Relaxed structures from a DFT study of the reaction O-H* + Ge2H6 → O-GeH3* + GeH4 (first ligand exchange; GeH3 = germyl) on hydroxylated monoclinic HfO2(-111), with 2.3 terminal OH and 2.3 bridging OH per nm²

They can include metastable forms, forms that only their symmetry keeps from distorting, and reference structures, such as a clean host or a free molecule. Many lattices were held, and may come from another functional. Learned potentials proposed many of the starting structures, and made any amorphous part.

A slab (2 Ge, 18 H, 36 Hf and 78 O atoms), relaxed in r2SCAN+rVV10 with the first 45 atoms held:
134
Lattice="11.8704 0 0 -4.9449 11.0328 0 0 0 27.5" pbc="T T F"
H 5.751 0.775 6.004
H 0.148 4.439 6
H 6.411 8.122 6.001
O 6.536 0.742 6.556
O 0.933 4.409 6.553
O 7.196 8.091 6.554
H 7.313 2.317 6.789
H 1.708 5.995 6.787
H -3.897 9.674 6.787
O 7.827 3.063 7.194
O 2.221 6.74 7.193
O -3.384 10.418 7.194
O 10.59 0.437 7.717
O 4.985 4.115 7.717
O -0.62 7.793 7.717
O 4.18 0.523 7.891
O -1.425 4.201 7.891
O 4.84 7.878 7.891
O 1.743 1.992 8.309
Hf 9.5 2.307 8.263
O 8.008 5.67 8.308
Hf 3.895 5.984 8.263
O 2.403 9.348 8.307
Hf -1.71 9.662 8.263
Hf 6.26 0.164 8.485
O 8.253 0.694 8.528
Hf 3.756 2.563 8.468
Hf 0.655 3.841 8.484
O 2.648 4.372 8.528
Hf -1.849 6.241 8.467
Hf 6.92 7.519 8.484
O -2.957 8.05 8.527
Hf 4.416 9.918 8.467
Hf 0.508 0.409 8.787
Hf 6.774 4.087 8.787
Hf 1.168 7.764 8.787
O 5.817 2.116 9.188
O 0.213 5.793 9.187
O 6.478 9.47 9.187
O -0.556 2.245 9.378
O 5.71 5.923 9.378
O 0.104 9.6 9.378
O 8.502 3.201 9.728
O 2.897 6.879 9.728
O -2.708 10.556 9.728
O 3.699 2.767 10.436
O -1.906 6.444 10.435
O 4.36 10.122 10.434
O 6.611 0.151 10.782
O 1.004 3.83 10.786
O 7.272 7.505 10.785
O 0.206 0.3 10.938
O 6.471 3.976 10.937
O 0.866 7.653 10.938
Hf 5.491 1.98 11.293
Hf -0.117 5.658 11.297
Hf 6.152 9.334 11.292
Hf 5.995 5.957 11.539
Hf 0.392 9.634 11.541
O 4.224 0.414 11.613
Hf -0.271 2.281 11.551
O -1.382 4.09 11.615
O 4.884 7.768 11.613
O 9.623 1.683 11.677
O 4.016 5.361 11.674
O -1.585 9.039 11.677
Hf -2.7 10.852 11.75
Hf 8.512 3.493 11.753
Hf 2.905 7.172 11.752
Hf 8.359 0.117 11.983
Hf 2.752 3.796 11.985
Hf -2.847 7.472 11.987
O 1.766 1.801 12.348
O 2.429 9.151 12.349
O 8.029 5.473 12.351
O 7.236 1.949 12.504
O 1.628 5.626 12.51
O -3.973 9.307 12.502
O 4.547 3.009 12.842
O -1.058 6.679 12.847
O 5.207 10.362 12.839
O -0.282 2.541 13.585
O 5.977 6.21 13.572
O 0.386 9.899 13.57
O 8.801 3.524 13.926
O 3.196 7.205 13.917
O -2.411 10.887 13.913
O 2.425 3.66 14.082
O -3.185 7.341 14.078
O 3.082 11.01 14.079
Hf 1.466 1.685 14.501
Hf 7.722 5.362 14.496
Hf 2.129 9.042 14.502
O 5.595 1.398 14.739
O 6.251 8.746 14.734
Hf 7.59 1.928 14.794
Hf 4.49 3.213 14.806
O -0.021 5.074 14.775
Hf 1.977 5.608 14.797
Hf -1.121 6.9 14.824
Hf -3.624 9.288 14.789
Hf 5.151 10.564 14.803
O 0.239 0.091 14.996
O 6.503 3.773 15.004
Hf 4.999 7.148 15.033
O 0.903 7.454 14.973
Hf -0.603 10.83 15.027
Hf -1.268 3.468 15.068
O 9.662 1.553 15.389
O 4.047 5.249 15.406
O -1.555 8.94 15.388
O -2.367 5.355 15.548
O 3.266 1.663 15.565
O 3.92 9.016 15.571
O 0.452 2.702 16.083
O 6.678 6.394 16.093
O 1.072 10.069 16.095
H 0.958 3.453 16.492
H 7.198 7.152 16.481
H 1.59 10.82 16.493
O 7.315 1.342 16.728
O 1.699 5.029 16.743
O 7.968 8.677 16.719
H -0.483 6.916 17.088
H 8.124 1.28 17.245
H 2.513 4.978 17.254
H -3.106 8.644 17.258
H 10.226 3.406 17.397
H 8.166 4.647 18.023
Ge 9.623 4.422 18.396
Ge -0.973 6.456 18.466
H -1.874 7.575 18.995
H 0.261 6.343 19.349
H 9.72 3.701 19.744

A slab (1 Ge, 14 H, 36 Hf and 78 O atoms), relaxed in r2SCAN+rVV10 with the first 45 atoms held:
129
Lattice="11.8704 0 0 -4.9449 11.0328 0 0 0 27.5" pbc="T T F"
H 5.751 0.775 6.004
H 0.148 4.439 6
H 6.411 8.122 6.001
O 6.536 0.742 6.556
O 0.933 4.409 6.553
O 7.196 8.091 6.554
H 7.313 2.317 6.789
H 1.708 5.995 6.787
H -3.897 9.674 6.787
O 7.827 3.063 7.194
O 2.221 6.74 7.193
O -3.384 10.418 7.194
O 10.59 0.437 7.717
O 4.985 4.115 7.717
O -0.62 7.793 7.717
O 4.18 0.523 7.891
O -1.425 4.201 7.891
O 4.84 7.878 7.891
O 1.743 1.992 8.309
Hf 9.5 2.307 8.263
O 8.008 5.67 8.308
Hf 3.895 5.984 8.263
O 2.403 9.348 8.307
Hf -1.71 9.662 8.263
Hf 6.26 0.164 8.485
O 8.253 0.694 8.528
Hf 3.756 2.563 8.468
Hf 0.655 3.841 8.484
O 2.648 4.372 8.528
Hf -1.849 6.241 8.467
Hf 6.92 7.519 8.484
O -2.957 8.05 8.527
Hf 4.416 9.918 8.467
Hf 0.508 0.409 8.787
Hf 6.774 4.087 8.787
Hf 1.168 7.764 8.787
O 5.817 2.115 9.188
O 0.213 5.793 9.187
O 6.478 9.47 9.187
O -0.555 2.245 9.378
O 5.71 5.923 9.378
O 0.105 9.6 9.378
O 8.502 3.201 9.728
O 2.897 6.879 9.728
O -2.708 10.556 9.728
O 3.701 2.768 10.435
O -1.906 6.447 10.434
O 4.359 10.12 10.435
O 6.611 0.15 10.784
O 1.007 3.828 10.782
O 7.272 7.504 10.784
O 0.207 0.299 10.937
O 6.472 3.976 10.937
O 0.866 7.655 10.938
Hf 5.492 1.979 11.294
Hf -0.114 5.656 11.291
Hf 6.151 9.334 11.293
Hf -0.269 2.279 11.541
Hf 5.996 5.955 11.544
O 4.223 0.415 11.612
O -1.382 4.09 11.61
O 4.887 7.768 11.62
Hf 0.39 9.636 11.553
O 9.624 1.681 11.678
O 4.019 5.363 11.676
O -1.586 9.039 11.686
Hf 8.512 3.492 11.751
Hf 2.905 7.175 11.751
Hf -2.697 10.853 11.752
Hf 8.357 0.116 11.986
Hf 2.755 3.798 11.982
Hf -2.852 7.471 11.986
O 1.769 1.799 12.349
O 8.033 5.471 12.351
O 2.426 9.152 12.354
O 7.236 1.949 12.506
O 1.631 5.631 12.5
O -3.972 9.307 12.499
O 4.552 3.012 12.84
O -1.064 6.678 12.836
O 5.206 10.358 12.841
O -0.278 2.543 13.57
O 5.988 6.207 13.58
O 0.392 9.919 13.582
O 8.799 3.527 13.918
O 3.197 7.208 13.917
O -2.411 10.892 13.928
O 2.428 3.665 14.075
O -3.199 7.324 14.086
O 3.088 11.014 14.083
Hf 1.467 1.692 14.502
Hf 7.739 5.357 14.502
Hf 2.12 9.044 14.51
O 5.59 1.397 14.745
O -0.007 5.064 14.733
O 6.257 8.747 14.745
Hf 7.586 1.928 14.799
Hf 4.493 3.219 14.804
Hf 1.984 5.608 14.796
Hf -1.113 6.88 14.799
Hf -3.618 9.292 14.781
Hf 5.151 10.569 14.804
O 0.232 0.106 14.968
Hf -1.261 3.468 15.035
O 6.508 3.775 15.008
Hf 4.998 7.153 15.028
O 0.904 7.446 14.996
Hf -0.607 10.834 15.065
O -1.525 8.892 15.305
O 9.659 1.571 15.398
O 4.058 5.256 15.403
O 3.261 1.684 15.56
O -2.343 5.333 15.572
O 3.922 9.018 15.568
O 0.416 2.713 16.095
O 6.687 6.399 16.106
O 1.078 10.067 16.102
H 0.934 3.468 16.491
H 7.204 7.113 16.533
H 1.595 10.821 16.503
O 7.304 1.325 16.725
O 1.7 5.003 16.721
O -3.807 8.918 16.754
H 8.097 1.285 17.269
H 2.494 4.956 17.262
H -1.766 10.596 17.392
Ge -2.576 9.378 17.935
H -1.614 8.223 18.206
H -3.304 9.84 19.198

A slab (1 Ge, 14 H, 36 Hf and 78 O atoms), relaxed in r2SCAN+rVV10 with the first 45 atoms held:
129
Lattice="11.8704 0 0 -4.9449 11.0328 0 0 0 27.5" pbc="T T F"
H 5.751 0.775 6.004
H 0.148 4.439 6
H 6.411 8.122 6.001
O 6.536 0.742 6.556
O 0.933 4.409 6.553
O 7.196 8.091 6.554
H 7.313 2.317 6.789
H 1.708 5.995 6.787
H -3.897 9.674 6.787
O 7.827 3.063 7.194
O 2.221 6.74 7.193
O -3.384 10.418 7.194
O 10.59 0.437 7.717
O 4.985 4.115 7.717
O -0.62 7.793 7.717
O 4.18 0.523 7.891
O -1.425 4.201 7.891
O 4.84 7.878 7.891
O 1.743 1.992 8.309
Hf 9.5 2.307 8.263
O 8.008 5.67 8.308
Hf 3.895 5.984 8.263
O 2.403 9.348 8.307
Hf -1.71 9.662 8.263
Hf 6.26 0.164 8.485
O 8.253 0.694 8.528
Hf 3.756 2.563 8.468
Hf 0.655 3.841 8.484
O 2.648 4.372 8.528
Hf -1.849 6.241 8.467
Hf 6.92 7.519 8.484
O -2.957 8.05 8.527
Hf 4.416 9.918 8.467
Hf 0.508 0.409 8.787
Hf 6.774 4.087 8.787
Hf 1.168 7.764 8.787
O 5.817 2.115 9.188
O 0.213 5.793 9.187
O 6.478 9.47 9.187
O -0.555 2.245 9.378
O 5.71 5.923 9.378
O 0.105 9.6 9.378
O 8.502 3.201 9.728
O 2.897 6.879 9.728
O -2.708 10.556 9.728
O 3.709 2.786 10.427
O -1.911 6.453 10.435
O 4.374 10.135 10.444
O 6.622 0.144 10.796
O 1.004 3.842 10.769
O 7.284 7.527 10.802
O 0.201 0.29 10.948
O 6.471 3.978 10.937
O 0.863 7.662 10.944
Hf 5.497 1.976 11.289
Hf -0.114 5.657 11.279
Hf 6.156 9.338 11.297
Hf -0.271 2.287 11.533
Hf 5.997 5.967 11.538
O 4.22 0.416 11.553
O -1.39 4.084 11.586
O 4.882 7.77 11.568
Hf 0.377 9.645 11.591
O 9.632 1.66 11.711
O 4.034 5.374 11.705
O -1.602 9.039 11.691
Hf -2.692 10.871 11.738
Hf 8.511 3.479 11.755
Hf 2.902 7.188 11.757
Hf 8.353 0.1 12.004
Hf 2.757 3.812 11.962
Hf -2.85 7.471 12.009
O 1.765 1.83 12.307
O 8.02 5.46 12.348
O 2.415 9.157 12.369
O 7.231 1.941 12.511
O 1.629 5.642 12.492
O -3.971 9.321 12.578
O 4.543 2.989 12.828
O -1.079 6.644 12.829
O 5.192 10.254 12.893
O -0.265 2.584 13.555
O 6.028 6.345 13.576
O 0.371 9.946 13.615
O -2.341 10.964 13.834
O 8.81 3.514 13.919
O 3.218 7.219 13.915
O 2.443 3.697 14.048
O -3.218 7.318 14.108
O 3.089 11.022 14.101
Hf 1.493 1.732 14.456
Hf 7.751 5.355 14.484
Hf 2.086 9.063 14.515
Hf -3.514 9.389 14.749
O 0.241 0.149 14.822
O 5.561 1.396 14.82
Hf 7.559 1.915 14.809
Hf 4.5 3.23 14.788
O 0.007 5.042 14.752
Hf 1.999 5.622 14.79
Hf -1.108 6.838 14.785
Hf 5.175 10.581 14.841
O 6.504 3.775 14.939
Hf -1.256 3.451 15.04
O 0.911 7.434 14.992
Hf 5.018 7.167 15.058
O -1.496 8.805 15.153
O 6.405 8.812 15.177
Hf -0.712 10.837 15.186
O 9.676 1.554 15.418
O 4.075 5.297 15.41
O 3.936 9.011 15.541
O 3.246 1.773 15.564
O -2.357 5.307 15.593
O 0.431 2.686 16.091
O 6.669 6.271 16.11
O 1.051 10.059 16.134
O -2.576 10.439 16.434
H 0.953 3.444 16.477
H 1.566 10.803 16.538
O 1.727 4.978 16.71
H 1.942 0.167 16.847
O 7.328 1.375 16.756
H -3.294 7.89 17.111
H 2.529 4.931 17.238
H 8.147 1.325 17.259
Ge 7.446 6.959 17.567
H 6.355 7.752 18.289
H 7.969 5.801 18.406

A slab (1 Ge, 14 H, 36 Hf and 78 O atoms), relaxed in r2SCAN+rVV10 with the first 45 atoms held:
129
Lattice="11.8704 0 0 -4.9449 11.0328 0 0 0 27.5" pbc="T T F"
H 5.751 0.775 6.004
H 0.148 4.439 6
H 6.411 8.122 6.001
O 6.536 0.742 6.556
O 0.933 4.409 6.553
O 7.196 8.091 6.554
H 7.313 2.317 6.789
H 1.708 5.995 6.787
H -3.897 9.674 6.787
O 7.827 3.063 7.194
O 2.221 6.74 7.193
O -3.384 10.418 7.194
O 10.59 0.437 7.717
O 4.985 4.115 7.717
O -0.62 7.793 7.717
O 4.18 0.523 7.891
O -1.425 4.201 7.891
O 4.84 7.878 7.891
O 1.743 1.992 8.309
Hf 9.5 2.307 8.263
O 8.008 5.67 8.308
Hf 3.895 5.984 8.263
O 2.403 9.348 8.307
Hf -1.71 9.662 8.263
Hf 6.26 0.164 8.485
O 8.253 0.694 8.528
Hf 3.756 2.563 8.468
Hf 0.655 3.841 8.484
O 2.648 4.372 8.528
Hf -1.849 6.241 8.467
Hf 6.92 7.519 8.484
O -2.957 8.05 8.527
Hf 4.416 9.918 8.467
Hf 0.508 0.409 8.787
Hf 6.774 4.087 8.787
Hf 1.168 7.764 8.787
O 5.817 2.116 9.188
O 0.213 5.793 9.187
O 6.478 9.47 9.187
O -0.556 2.245 9.378
O 5.71 5.923 9.378
O 0.104 9.6 9.378
O 8.502 3.201 9.728
O 2.897 6.879 9.728
O -2.708 10.556 9.728
O 3.709 2.786 10.427
O -1.912 6.453 10.434
O 4.374 10.135 10.443
O 6.621 0.144 10.796
O 1.004 3.842 10.769
O 7.284 7.527 10.802
O 0.201 0.289 10.948
O 6.471 3.978 10.937
O 0.863 7.662 10.944
Hf 5.497 1.976 11.288
Hf -0.115 5.657 11.279
Hf 6.156 9.338 11.297
Hf -0.271 2.286 11.533
Hf 5.997 5.967 11.537
O 4.22 0.416 11.553
O -1.39 4.084 11.586
O 4.881 7.77 11.568
Hf 0.377 9.645 11.591
O 9.631 1.66 11.71
O 4.034 5.374 11.705
O -1.602 9.039 11.691
Hf -2.691 10.871 11.738
Hf 8.511 3.479 11.754
Hf 2.902 7.188 11.757
Hf 8.352 0.1 12.003
Hf 2.757 3.812 11.962
Hf -2.851 7.47 12.009
O 1.764 1.83 12.307
O 8.021 5.459 12.347
O 2.415 9.157 12.368
O 7.23 1.941 12.511
O 1.629 5.641 12.492
O -3.971 9.321 12.578
O 4.543 2.99 12.828
O -1.08 6.643 12.829
O 5.193 10.255 12.892
O -0.266 2.584 13.555
O 6.027 6.343 13.574
O 0.371 9.946 13.615
O -2.341 10.964 13.834
O 8.809 3.514 13.919
O 3.217 7.219 13.914
O 2.442 3.697 14.047
O -3.219 7.318 14.108
O 3.089 11.022 14.101
Hf 1.493 1.732 14.456
Hf 7.75 5.355 14.483
Hf 2.086 9.063 14.515
Hf -3.514 9.389 14.749
O 0.241 0.148 14.824
O 5.561 1.397 14.82
Hf 7.559 1.915 14.81
Hf 4.499 3.231 14.787
O 0.007 5.042 14.752
Hf 1.998 5.622 14.79
Hf -1.109 6.838 14.785
Hf 5.174 10.581 14.841
O 6.503 3.776 14.94
Hf -1.256 3.451 15.04
O 0.911 7.434 14.992
Hf 5.016 7.167 15.056
O -1.496 8.805 15.152
O 6.403 8.812 15.174
Hf -0.712 10.838 15.186
O 9.675 1.554 15.418
O 4.074 5.298 15.409
O 3.935 9.011 15.541
O 3.246 1.774 15.564
O -2.358 5.308 15.593
O 0.43 2.686 16.091
O 6.667 6.272 16.108
O 1.051 10.059 16.134
O -2.573 10.442 16.434
H 0.952 3.444 16.477
H 1.566 10.803 16.538
O 1.727 4.978 16.71
H 1.945 0.171 16.846
O 7.328 1.374 16.757
H -3.299 7.923 17.073
H 2.529 4.929 17.238
H 8.146 1.324 17.26
Ge 7.444 6.996 17.546
H 6.351 7.798 18.255
H 7.977 5.858 18.407

A slab (1 Ge, 14 H, 36 Hf and 78 O atoms), relaxed in r2SCAN+rVV10 with the first 45 atoms held:
129
Lattice="11.8704 0 0 -4.9449 11.0328 0 0 0 27.5" pbc="T T F"
H 5.751 0.775 6.004
H 0.148 4.439 6
H 6.411 8.122 6.001
O 6.536 0.742 6.556
O 0.933 4.409 6.553
O 7.196 8.091 6.554
H 7.313 2.317 6.789
H 1.708 5.995 6.787
H -3.897 9.674 6.787
O 7.827 3.063 7.194
O 2.221 6.74 7.193
O -3.384 10.418 7.194
O 10.59 0.437 7.717
O 4.985 4.115 7.717
O -0.62 7.793 7.717
O 4.18 0.523 7.891
O -1.425 4.201 7.891
O 4.84 7.878 7.891
O 1.743 1.992 8.309
Hf 9.5 2.307 8.263
O 8.008 5.67 8.308
Hf 3.895 5.984 8.263
O 2.403 9.348 8.307
Hf -1.71 9.662 8.263
Hf 6.26 0.164 8.485
O 8.253 0.694 8.528
Hf 3.756 2.563 8.468
Hf 0.655 3.841 8.484
O 2.648 4.372 8.528
Hf -1.849 6.241 8.467
Hf 6.92 7.519 8.484
O -2.957 8.05 8.527
Hf 4.416 9.918 8.467
Hf 0.508 0.409 8.787
Hf 6.774 4.087 8.787
Hf 1.168 7.764 8.787
O 5.817 2.116 9.188
O 0.213 5.793 9.187
O 6.478 9.47 9.187
O -0.556 2.245 9.378
O 5.71 5.923 9.378
O 0.104 9.6 9.378
O 8.502 3.201 9.728
O 2.897 6.879 9.728
O -2.708 10.556 9.728
O 3.702 2.77 10.435
O -1.906 6.453 10.436
O 4.36 10.122 10.436
O 6.615 0.15 10.785
O 1.006 3.83 10.78
O 7.273 7.506 10.788
O 0.206 0.299 10.939
O 6.475 3.976 10.939
O 0.865 7.654 10.938
Hf 5.493 1.978 11.294
Hf -0.117 5.658 11.293
Hf 6.149 9.337 11.3
Hf -0.268 2.281 11.54
Hf 5.998 5.957 11.543
Hf 0.392 9.636 11.542
O 4.224 0.415 11.607
O -1.384 4.092 11.603
O 4.886 7.766 11.618
O 9.626 1.682 11.683
Hf 8.512 3.492 11.75
O 4.021 5.362 11.675
O -1.586 9.04 11.684
Hf -2.699 10.852 11.75
Hf 2.904 7.172 11.75
Hf 8.364 0.112 11.993
Hf 2.755 3.798 11.981
Hf -2.853 7.475 11.993
O 1.77 1.802 12.344
O 8.037 5.475 12.353
O 2.427 9.15 12.352
O 7.238 1.947 12.508
O 1.629 5.627 12.501
O -3.972 9.308 12.505
O 4.551 3.009 12.842
O -1.067 6.679 12.846
O 5.2 10.345 12.852
O -0.269 2.567 13.565
O 5.993 6.21 13.579
O 0.39 9.912 13.569
O 8.8 3.533 13.914
O 3.195 7.197 13.909
O -2.404 10.897 13.916
O 2.432 3.664 14.078
O -3.199 7.333 14.105
O 3.087 11.011 14.092
Hf 1.472 1.699 14.494
Hf 7.742 5.355 14.498
Hf 2.12 9.037 14.504
O 5.593 1.398 14.741
O -0.008 5.073 14.746
Hf 7.589 1.93 14.795
Hf 4.494 3.214 14.808
Hf 1.984 5.607 14.797
Hf -1.114 6.889 14.811
O 6.258 8.749 14.767
Hf -3.601 9.308 14.792
Hf 5.143 10.567 14.835
O 0.232 0.12 14.923
Hf -1.26 3.474 15.033
O 6.508 3.775 15.006
Hf 4.995 7.154 15.021
O 0.903 7.448 14.996
Hf -0.599 10.827 15.038
O -1.534 8.907 15.334
O 9.659 1.582 15.392
O 4.06 5.254 15.403
O 3.263 1.668 15.57
O -2.346 5.334 15.574
O 3.905 8.993 15.56
O 0.416 2.711 16.092
O 6.679 6.385 16.114
O 1.074 10.07 16.092
H 0.935 3.465 16.49
H 1.594 10.822 16.491
H 7.206 7.065 16.566
O 7.31 1.321 16.722
O 1.705 4.996 16.722
O -3.824 9.152 16.784
H 5.641 10.376 17.128
H 8.107 1.273 17.258
H 2.499 4.951 17.263
Ge 7.009 10.097 17.835
H 0.72 0.412 18.149
H 6.677 9.267 19.075
